Computed values

free-standing monolayer WSe2 (2H) under 4% biaxial tension by HSE06 => calculated energy gap 1.49 eV
wurtzite GaN alloyed with Sc at 16.7% of the cation sites, stress-free, one quasi-random Ga40Sc8N48 cell, single domain by r2SCAN (remark: not checked against measurements) => second-order elastic constant C11 316 GPa, second-order elastic constant C12 136 GPa, second-order elastic constant C13 112 GPa, second-order elastic constant C33 309 GPa, second-order elastic constant C44 85 GPa
Pd_3 cluster on α-cristobalite SiO2(101) with 4.9 single silanols per nm², lowest heaped or upright form by r2SCAN+rVV10 => shortest Pd-Pd distance in the cluster 2.43 angstrom, shortest adsorbate–O(surface) distance 2.24 angstrom, cluster charge by Bader (QTAIM) partitioning 0.06 e, Hirshfeld-partitioned net spin moment on the supported cluster 0.0 μB, cluster–substrate binding energy excluding the relaxation of the detached cluster (positive = bound) 1.73 eV
organosilicate glass (SiCOH) with CH3/Si = 1/3 (Si30C10O55H30 model), one CH4 molecule, at one cell's bottleneck, centred 1.74 Å from the nearest atom of the undisturbed glass, closest contact H to H 2.02 Å by r2SCAN on r2SCAN+rVV10 geometries (remark: not checked against measurements; the glass is a bond-switching model) => overall permeation barrier along the optimal minimum-energy path (MEP) through the glass, referenced to the isolated gas species 0.26 eV, diffusion energy barrier ΔE_diff (top of the easiest pathway through the glass, with the lowest-energy site as zero) 0.33 eV
diamond cubic Si (space group Fd-3m), W on Si's site, neutral, 2 unpaired electrons by HSE06 (partly with r2SCAN force constants) + T-matrix and Boltzmann transport (remark: the same calculation in r2SCAN missed its lab check; leaves out scattering by the defect's spin or reorientation; from a small supercell, whose images affect the defect strongly) => 300 K lattice thermal conductivity at a defect density of 1E17 cm-3 172 W m-1 K-1, phonon thermal conductivity at 300 K and a defect density of 1 × 10¹⁸ cm⁻³ 160 W m-1 K-1, phonon thermal conductivity at 300 K and a defect density of 1 × 10¹⁹ cm⁻³ 123 W m-1 K-1, κ_latt(300 K) at a defect concentration of 1×10²⁰ cm⁻³ 56.9 W m-1 K-1
the gas-phase dissociative ionization e⁻ + FeBr(CO)3 → FeBr(CO)2 + CO⁺ + 2 e⁻ by B2GP-PLYP-D3(BJ)//ωB97X-D3(BJ) (remark: not checked against measurements; a ground state's spin is unsure; spin-contaminated) => thermochemical threshold at 0 K 15.50 eV
the gas-phase dissociative ionization e⁻ + TaHF2 → TaF2 + H⁺ + 2 e⁻ by ωB97M-V//ωB97X-D3(BJ) (remark: not checked against measurements; a ground state's spin is unsure) => thermochemical threshold at 0 K 16.69 eV
intermediate in the aqueous cleavage of the Si-O bond of Si(OSiH3)2(NH2)-OSiH3 (a cluster model of silicon oxynitride) by OH⁻, 3 further explicit waters, etchant at 1 mol/L, associative path; at this point: adduct by B3LYP-D4/C-PCM => Si–O distance to the leaving group 1.802 angstrom
single Ru adatom on Cu(111) with 0.25 ML Co substituted into the top layer by transition-state theory on r2SCAN+rVV10 with PBEsol's prefactor (remark: not checked against measurements; a lower route may have been missed; the added element's arrangement is assumed) => per-path rate constant for hopping in the lowest-barrier direction at 25 °C 150 s⁻¹, per-path rate constant for hopping in the lowest-barrier direction at 100 °C 16000 s⁻¹, per-path rate constant for hopping in the lowest-barrier direction at 250 °C 3e+06 s⁻¹, per-path rate constant for hopping in the lowest-barrier direction at 400 °C 5.5e+07 s⁻¹
F on O's site in amorphous In-Ga-Zn oxide (In:Ga:Zn = 1:3:6), charge -1, as a fluoride ion, with two electrons trapped near it, with F bonded to Zn at 1.97 Å, Zn at 2.07 Å by r2SCAN (remark: a learned potential made the glass; in a larger cell the conduction band may take its electrons) => highest harmonic vibrational frequency of the defect atoms (host fixed) 350 1/cm, Bader charge on that F atom -0.79 e
ring fragment cyclo[C(CH(CH3)2)CH2CH2C(CH3)CHCH] adsorbed on the Ru(0001) facet by optB88-vdW//rev-vdW-DF2 (remark: the same calculation in rev-vdW-DF2 missed its lab check on binding energies) => Gibbs free energy change on adsorption (harmonic) at 200 °C and 10 Pa -0.96 eV, Gibbs free energy change on adsorption (harmonic) at 300 °C and 10 Pa -0.65 eV, Gibbs free energy change on adsorption (harmonic) at 400 °C and 10 Pa -0.35 eV
amorphous InGaZnO4 quenched at 3 K/ps, O atom (bonded to 1 In and 2 Ga; 3.63 Å from the defect) at interstitial H (charge -1; as H on metal; nearest metals Ga at 1.6 Å, Zn at 2.0 Å, Ga at 2.7 Å, Ga at 2.8 Å and Zn at 3.0 Å) by HSE06 on r2SCAN geometries (remark: such values missed their lab check; a learned potential made the glass; usually not the lowest form at this charge) => C_Q(¹⁷O) 5.39 MHz
gaseous SbS2, name: antimony disulfide by r2SCAN-D4//ωB97X-D3(BJ) (remark: not checked against measurements) => vertical ionization energy 9.11 eV, adiabatic ionisation potential (AIP) for forming the rearranged cation 7.68 eV, E(neutral) − E(anion) with both at the neutral equilibrium geometry 3.00 eV, EA (adiabatic) 3.27 eV, vertical detachment energy of the anion 3.31 eV
wurtzite aluminum nitride, Ru interstitial by G0W0@r2SCAN + r2SCAN relaxation energies (remark: a lower state may be missing; less sure for a partly filled d or f shell; an unsure finite-size correction; the host's gap may be too narrow; not converged with the cell's size; not checked against measurements) => ε(3+/2+) − Ev 0.84 eV, ε(2+/+) − Ev 3.64 eV
the aqueous cleavage of the Si-O bond of SiF3-OSi(OH)3 (a cluster model of SiO2) by F⁻, 3 further explicit waters, etchant at 1 mol/L, associative path by ωB97M-V/SMD//B3LYP-D4 (remark: this method missed its lab check) => electronic energy of the entrance-channel complex relative to the separated-reactant asymptote -65.9 kJ mol⁻¹, electronic energy of the first intermediate (adduct) relative to the separated reactants -126.9 kJ mol⁻¹, ΔEel(TS2, Si–O formation) vs. separated reactants -101.8 kJ mol⁻¹, electronic energy ΔE of intermediate 2 (adduct) referenced to the free reactants -125.8 kJ mol⁻¹, ΔE(TS3) vs. separated reactants (3 H transfers) -83.3 kJ mol⁻¹, IM3 adduct electronic energy (vs. free reactants) -100.2 kJ mol⁻¹
O vacancy near the interface of HfO2/SiO2 on Si(001), 2.2 Å into the amorphous SiO2 from interface 4, the lower (001) face of Si against SiO2, at a site bonded to 2 Si by HSE06 (remark: one site in one model; a nearby site is lower; a lower state of another sort isn't counted; this method missed its lab check) => U_eff = E(q+1) + E(q−1) − 2E(q) at q = +1 0.26 eV
Rh2Si (space group Pnma), Rh on Si's site paired with one Si vacancy by PBEsol + transition-state theory with r2SCAN vibrations (remark: the same calculation in r2SCAN missed its lab check on diffusion in compounds; a lower path may exist) => log10(D_defect,a / cm² s⁻¹) at 300 °C -25.1
hydroxylated ZnO (wurtzite) (0001), 5.6 bridging OH/nm^2, reaction OH* + MeSO3H → O3SMe* + H2O (surface group's replacement), 1.08 nm² cell by RPBE//r2SCAN+rVV10 (remark: not checked against measurements; the polar slab has an unscreened field; the product isn't quite the equation's) => overall reaction energy, from separated reactants to separated products -0.93 eV, reaction energy from separated reactants to adsorbed products, before desorption -1.66 eV, product desorption energy 0.73 eV
O⁻ production by DEA to gas-phase NbOBr2 with NbBr2 as the neutral fragment by r2SCAN-D4//ωB97X-D3(BJ) (remark: not checked against measurements) => thermochemical threshold at 0 K 5.98 eV
CCHCH2CCCHCHC* on Ir(111) by optB88-vdW//rev-vdW-DF2 (remark: the same calculation in rev-vdW-DF2 missed its lab check) => ΔEf [CH4(g)/H2(g) reference] 7.45 eV
loss of one H atom from adsorbed CH2C to the Al/Ni-terminated NiAl(110) surface, leaving CHC* and H* by rev-vdW-DF2 (remark: not checked against measurements) => energy of reaction with all species adsorbed separately 0.18 eV
erbium-doped tetragonal ZrO2 (space group P42/nmc) with Er on 12.5% of its cation sites and compensating vacancies on 3.12% of its O sites, stress-free, one quasi-random Zr28Er4O62 cell by HSE06 (remark: the same calculation in r2SCAN+rVV10 missed its lab check) => mean static dielectric constant at fixed strain 33.9, smallest principal static relative permittivity, strain-clamped 30.5, intermediate principal clamped static permittivity ε^S 33.8, highest principal static relative permittivity at constant strain 37.5
non-crystalline Si3N4 with 4.3 surface NH2 and 4.3 surface NH per square nanometer, reaction N-H* + Ru(tmm)(CO)3 → N-Ru(CO)3(tmm·H)* (Ru(tmm)(CO)3 = tricarbonyl(trimethylenemethane)ruthenium) at a full inhibitor layer of benzoic acid (bound by PhCOOH + NH2* → C7H5O2* + NH3; 4.3 per nm²), less one molecule per cell,, 1.16 nm² cell by r2SCAN+rVV10 (remark: not checked against measurements; its edge-sharing tetrahedra may be unusually reactive; one patch of a glass that a learned potential made; the slab has a lower form) => reaction energy from the separated reactants to the adsorbed products 1.68 eV
CH3C(CH)N adsorbate on CoSi2(111), Si-terminated by rev-vdW-DF2 => shortest C–Si bond length between adsorbate and surface 1.84 angstrom, shortest C–Co bond length between adsorbate and surface 2.35 angstrom, shortest N–Si bond length between adsorbate and surface 1.76 angstrom, shortest N–Co bond length between adsorbate and surface 1.97 angstrom, longest C–H bond in the adsorbed species 1.11 angstrom, longest intra-adsorbate C-C bond length 1.50 angstrom